clean TiN(100) surface, (2,4-dimethylpentadienyl)(ethylcyclopentadienyl)ruthenium adsorbed on a full inhibitor layer of butanal (bound by butanal → C4H7O* + ½ H2; 5.6 per nm²), 1.78 nm² cell | r2SCAN+rVV10 (remark: not checked against measurements) | molecular ΔE_ads (negative for binding): -0.57 eV
clean Ru(0001) surface, HfI4 adsorbed on a full inhibitor layer of bis(dimethylamino)dimethylsilane (bound by SiMe2(NMe2)2 → SiC6H17N2* + ½ H2; 1.9 per nm²), 1.57 nm² cell | r2SCAN+rVV10 (remark: not checked against measurements; it binds more strongly between the inhibitors) | molecular ΔE_ads (negative for binding): -0.50 eV